Formula  Case  Method  Remark  Log10 of the backward rate constant in s⁻¹ (300 °C, per site at unit coverages)
reaction Ru(cod)(CO)2* → Ru(CO)2* + cod* on Ru(0001)  cod: 1,5-cyclooctadiene  harmonic transition-state theory on r2SCAN+rVV10//rev-vdW-DF2  the same calculation in rev-vdW-DF2 missed its lab check on barriers; a ligand is bound by another atom than usual; a much lower path may exist; DFT didn't follow the whole path; the saddle is mainly another motion than the bond's breaking  -4.5